First-principles data

When the Ag-Sc-Au-Zn compound Ag3Sc2Au2Zn (P-4m2) is calculated with HSE06 hybrid DFT, the calculated band gap Eg is 0.00 eV.
We ran SOGGA11-X on ordered HgS0.5Te0.5 (P-4m2) (+3% biaxial (001) strain at constant perpendicular cell length) and found that its calculated band gap Eg is 1.27 eV.
When NaGeAs (P63mc) is calculated with r2SCAN meta-GGA, the calculated band gap Eg is 0.53 eV.
We ran evGW@r2SCAN on Na2PtSe2 (sodium platinum selenide) (Cmc21) (uniaxial [010] strain of +2.4%) and found that its calculated band gap Eg is 2.34 eV.